Simulation summary

formula; case; functional; remark; result
gas-phase reaction Hf(iBu)4 → Hf(iBu)3 + iBu; -; PBE0-D3(BJ); not checked against measurements; "bond dissociation enthalpy at 298 K 315.1 kJ/mol; reaction entropy at 298 K and 1 bar 206 J/(mol K)"
S at the Σ13 (431)[-111] symmetric tilt grain boundary in fcc Cu; one solute atom per 0.98 nm²; RPBE; the same calculation in r2SCAN missed its lab check; segregation energy from a substitutional site in bulk Cu (negative if bound) (most stable site) -0.93 eV
reaction intermediate of Al(CH3)3 + BH3 → AlH(CH3)2 + BH2CH3 (ligand exchange, gas phase); singlet, both breaking and forming bonds present; ωB97X-D3(BJ); -; "entropy at 298 K and 1 bar relative to the separated reactants -154.7 J/(mol K); Al-B distance (additional bond between the two reactants) 2.19 Å; Al-B Mayer bond order (additional bond between the two reactants) 0.30; total Hirshfeld charge on the first reactant's atoms 0.23 e"
amorphous oxide with a metal composition of In:Ga:Zn = 1:3:6; O atom (bonded to 2 In, 1 Ga and 1 Zn at 1.87 to 2.27 Å), melt-quench model no. 1, without defects; r2SCAN with semicore states; "such values missed their lab check; a learned potential made the glass"; quadrupole coupling C_Q of ¹⁷O 5.40 MHz
am-Ga2O3; "O atom (bonded to 3 Ga; 3.36 Å from the defect) at interstitial H (charge -1; as a hydroxyl; nearest metals Ga at 2.3 Å, Ga at 2.5 Å, Ga at 2.6 Å, Ga at 2.9 Å and Ga at 3.2 Å)"; HSE06 on r2SCAN geometries; "such values missed their lab check; a learned potential made the glass; metals trap two of the electrons, and in HSE06 such forms are almost never as stable as charge +1; includes a lasting rearrangement of the glass"; quadrupole coupling C_Q of ¹⁷O 5.88 MHz
Si0.75Ge0.25(001) 2×1 surface with spectator H adatoms away from the reaction site, its in-plane lattice fixed to that of Si (−1.0% strain); "reaction Si2H6(g) → SiH3* + SiH3* (dissociative adsorption; SiH3 goes to the Si atom and SiH3 to the Ge atom) at the two atoms of one dimer (bare Si and bare Ge), slab model with a 2.36 nm² lateral cell"; transition-state theory on r2SCAN+rVV10; "this method missed its lab check on barriers; one random arrangement of the alloy"; "log10 of the rate of crossing the barrier in s⁻¹ (from the gas at 1 Torr, per free site, 400 °C) 0.1; log10 of the rate of crossing the barrier in s⁻¹ (from the gas at 1 Torr, per free site, 600 °C) 0.6; log10 of the rate of crossing the barrier in s⁻¹ (from the gas at 1 Torr, per free site, 800 °C) 1.0; log10 of the rate of crossing the barrier in s⁻¹ (from the gas at 1 Torr, per free site, 1000 °C) 1.2; log10 of the rate constant of crossing the barrier in s⁻¹ (from the adsorbed state, 400 °C) 7.7; log10 of the rate constant of crossing the barrier in s⁻¹ (from the adsorbed state, 600 °C) 8.8"
amorphous ternary oxide containing indium and gallium in a mole ratio of 1 to 2; "O atom (neighbours Ga at 1.87 Å (which has 5 O), Ga at 1.95 Å (5 O), In at 2.11 Å (3 O); 3.83 Å from the defect) at an O vacancy holding one H (charge 0; as H on metal; the missing O was bonded to 1 In and 3 Ga; nearest metals Ga at 2.1 Å, In at 2.1 Å, Ga at 2.3 Å, Ga at 2.4 Å and Ga at 3.3 Å)"; LAK on r2SCAN geometries; "a learned potential made the glass; this form is never the stable one in HSE06"; "net s spin on the atom (in its PAW sphere) 0.005 electrons; net p spin on the atom (in its PAW sphere) 0.052 electrons"
amorphous oxide with a metal composition of In:Ga:Zn = 1:3:2; Zn atom (bonded to 5 O at 1.95 to 2.21 Å), melt-quench model no. 2, without defects; DFT-r2SCAN; "such values missed their lab check; a learned potential made the glass"; "quadrupole coupling C_Q of ⁶⁷Zn -29.6 MHz; field-gradient asymmetry η 0.79"